fivefold-coordinated site on the α-AlF₃ (011̄2) surface, reaction Al(OH)* + 2 F* → Al vacancy + AlF2(OH)(g) at a top Al atom (originally bonded to 5 F), cell area 1.92 nm²
functional: ωB97M-V//r2SCAN+rVV10
remark: not checked against measurements
E_des of the etch product: 5.85 eV

HfF₄ (1̄11) surface, reaction HfCl4* → Hf vacancy + HfCl4(g) at a top Hf atom (originally bonded to 6 F), cell area 1.78 nm²
functional: r2SCAN+rVV10
remark: not checked against measurements; a state may be metastable
E_des of the etch product: 1.89 eV

ZrO₂(1̄11) (monoclinic, fluorinated surface, 18.0 F/nm²), reaction Zr(CH3)4* → Zr vacancy + Zr(CH3)4(g) at a top Zr atom (originally bonded to 6 F; already out on the surface, 6.4 Å from its lattice site), rebuilt surface structure, A_cell = 1.33 nm²
functional: ωB97M-V//r2SCAN+rVV10
remark: not checked against measurements; the surface has many rebuilt forms, and lower ones may exist; the surface is metastable, as it has a lower form
E_des of the etch product: 1.70 eV